Within PBEsol, the (110) surface of Si2ON2 in Cmc21 is found to have a surface energy of 1.9 J/m2. Within r2SCAN, a (001)-oriented surface of As2 Hg1 O8 Ti1 in No. 12 is found to have a surface energy of 0.5 J/m2. The (10-10) surface of SrTa4O11 in P6322 was studied in r2SCAN, where its surface energy equals 1.2 J/m2. A (20-21)-oriented surface of Ge1 N2 Sc3 in No. 194 was studied in r2SCAN, where its surface energy equals 1.5 J/m2.